{"compound": "aminated monoclinic HfO2(001), with 3.8 bridging NH2 and 3.8 bridging OH per nm², then modified (added HF: 0.9 per nm²)", "system": "recoil ejection of Hf(NH3) from the surface, kick along the outward normal to the group Hf(NH3) as a whole, which has 5 Hf-O and 1 Hf-F bonds to the surface and whose Hf lies 2.72 Å below the highest atom, 1.06 nm² cell at 0 K", "method": "r2SCAN molecular dynamics", "remark": "not checked against measurements; may be off, as the trajectory didn't conserve energy well", "estimated asymptotic outward kinetic energy of HfFO(OH) for an initial recoil energy of 19.27 eV [eV]": 0.44}